dihafnium nitride (Hf₂N) in Pnnm, No. 58, (010) surface, 10.9-Å-thick slab; r2SCAN+D3(BJ)+SOC; work function: 3.7 eV
MnPd4 in I4/m, (001) surface, 7.8 Å film; DFT (r2SCAN) (remark: not the ground state); work function: 4.7 eV
Zr₂SeS in Pc, No. 7; DFT (r2SCAN); density: 6.401 g/cm³; average nearest-neighbour interatomic distance: 2.673 Å; lattice parameter a: 4.982 Å; b: 4.981 Å; c-axis length: 6.622 Å; cell angle beta (conventional cell): 112.1 degrees
TaIrZn2 in F-43m; DFT (PBEsol); ΔH_f: -0.3 eV/atom
PtNiS4 in P2/m, sheet, 1 layer; rev-vdW-DF2; ΔH_f: -0.3 eV/atom
Ir₅TiMg₂B₂ in P4/mbm, No. 127, Nb substituting for Ti (Nb_Ti), sublattice concentration 1/4; hybrid DFT (HSE06); D(E) averaged from about 0.4 eV below to about 0.4 eV above E_F: 0.146 states/eV per atom
K2Na2SSe in P4mm; hybrid DFT (HSE06); lattice parameter a: 4.665 Å; c-axis length: 7.590 Å
W₃Ta₄ in R3̄m, No. 166, Hf substituting for Ta (Hf_Ta) (next to 4 Ta and 4 W), sublattice concentration 1/16; TM (remark: doubtful: it includes the strain energy of another functional's geometry); substitutional energy: 0.6 eV
Ca₄BaTe₅ in C2/m, No. 12; PBEsol+D3; hole effective mass (harmonic mean over directions): 0.320 m₀
SrCa5O6 in C2/m, Na substituting for Ca (site 1 of 3), 1 in 15; DFT (r2SCAN); lattice parameter a: 5.949 Å; b: 10.34 Å; c-axis length: 5.940 Å; mean distance between the dopant and its 6 nearest neighbours: 2.502 Å; ΔV_atom/V_atom: 0.023 %
GeSi₃C₃Sn in P3m1, No. 156, P substituting for Si (P_Si) (site 2 of 6), doped with 5.56% phosphorus; HSEsol; D(E) averaged from about 0.4 eV below to about 0.4 eV above E_F: 0.086 states/eV per atom
TaCo2Al5 in I4/mmm; EAM (force field) (remark: doubtful: it relaxed to a cell whose proportions differ from the given one's by over 8%); cell volume per atom: 15 Å^3/atom
CZSiS (Cu₂ZnSiS₄) in Pmn2₁, No. 31, Sn substituting for Cu (Sn_Cu), sublattice concentration 1/8; PET-OMat-S (machine-learned potential); substitutional energy: 1.9 eV
BaMgAuAg in R3m, neutral Mg vacancy, 32-atom cell, from the pure elements; DFT (PBEsol); defect formation enthalpy ΔH_f: 1.3 eV
BiSn₆Ni in C2/m, No. 12; DFT (PBEsol); D(E) averaged from about 0.4 eV below to about 0.4 eV above E_F: 0.468 states/eV per atom; VRH shear modulus G: 10.77 GPa; Hill Young's modulus E_H: 30.18 GPa; Hill-averaged Poisson ratio: 0.401; longitudinal acoustic velocity (polycrystalline average): 3.010 km s⁻¹; v_t (polycrystal): 1.222 km s⁻¹
RuV₇(100) surface in I4/mmm, No. 139, 4.2-Å-thick slab; hybrid DFT (HSE06); theoretical VBM–CBM gap: 0.0 eV
Ga₄Pt₃RhCa₂ in P4̄m2, No. 115, neutral C at an interstitial site (Cᵢ), cell size N_atoms = 30; DFT (PBEsol); D(E) averaged from about 0.4 eV below to about 0.4 eV above E_F: 0.458 states/eV per atom
BiSc₅ in Cmmm, No. 65; DFT (LDA); D(E) averaged from about 0.2 eV below to about 0.2 eV above E_F: 1.711 states/eV per atom
TaNi in P4/nmm, (001) surface, 5.8 Å film; HISS+SOC; work function: 4.5 eV
Nb₈As₃P₅ in Cmm2, No. 35, neutral Nb-site vacancy (V_Nb) (site 3 of 5), supercell size: 32 atoms, reference: pure elements; hybrid DFT (HSE06) (remark: doubtful: it includes the strain energy of another functional's geometry); defect formation enthalpy ΔH_f: 5.3 eV
Al₃Ni₂CoZr₃, slab model of the (101̄0) surface, roughly 12 angstroms thick, using the ordered phase's crystallographic axes, outermost nickel atoms replaced by platinum; DFT (r2SCAN); D(E) averaged from about 0.2 eV below to about 0.2 eV above E_F: 0.713 states/eV per atom
IrY₂Si₂ in C2/m, No. 12, Ge substituting for Si (Ge_Si) (next to 1 Ir, 1 Si and 7 Y), sublattice concentration 1/12; DFT (r2SCAN) (remark: doubtful: the average over energy may be far from the value at the Fermi level itself, and can even change the other way); D(E) averaged from about 0.4 eV below to about 0.4 eV above E_F: 0.548 states/eV per atom
La2HfO5 in C2/c, neutral Hf interstitial, 48-atom cell; DFT (PBEsol) (remark: doubtful: two programs disagree under PBEsol); largest local magnetic moment (spin contribution): 0.327 Bohr magnetons
Mg₂CaS₃ in P3̄m1, No. 164; PET-MAD-S 1.6 (machine-learned potential); elastic stiffness c44: 51.37 GPa; Hill-averaged Poisson ratio: 0.227; longitudinal acoustic velocity (polycrystalline average): 7.228 km s⁻¹; v_t (polycrystal): 4.293 km s⁻¹; Debye temperature from elastic wave velocities: 527.0 K